First-principles data

Within DFT-r2SCAN, Au6CuGa2 (space group C2/m, no. 12) is found to have a colour CIELAB (L*) of 88, a colour CIELAB (a*) of 0.00, a colour CIELAB (b*) of 8 and a colour CIELAB (C*) of 8.
ordered Zr0.5Ti0.5O2 (space group C2/m, no. 12) was studied in r2SCAN shifted to the HSE06 gap, where its onset of direct absorption at 1 per μm equals 5.02 eV, its calculated onset above band gap equals 0.28 eV, its onset of direct absorption at 10 per μm equals 5.11 eV, its direct absorption at 589 nm equals 0.00 per μm and its efficiency of an ideal solar cell 0.5 μm thick by direct absorption equals 0.0 %.